Simulation summary

atomic H overlayer on Mo(111), θ_H = 15.5 atoms/nm² by RPBE on rescaled rev-vdW-DF2 geometries (remark: the same calculation in rev-vdW-DF2 missed its lab check on pure metals) → mean adsorption energy of H per atom, gas-phase ½ H₂ reference, negative if exothermic -0.36 eV